Computed values

Crystal & Space group & Case & Theory & Result \\
\hline
YNiIr$_{4}$ & P$\bar{6}$m2 & - & DFT (r2SCAN) & E$_{f}$ -0.4 eV/atom \\
WMoBr6 & P-62m & - & r²SCAN+U+rVV10 & density ρ 5.30 g/cm3; ΔE vs. competing phases 15 meV atom⁻¹ \\
Mn$_{2}$FeCl$_{6}$ & P4$_{2}$/mnm & transition: Néel & r²SCAN+U+rVV10 fit to orders, Monte Carlo & T_N (fit to magnetic configurations) 106 K \\
RbAuO & Cmcm & - & DFT-PBE & average volume per atom 25 Å³ per atom \\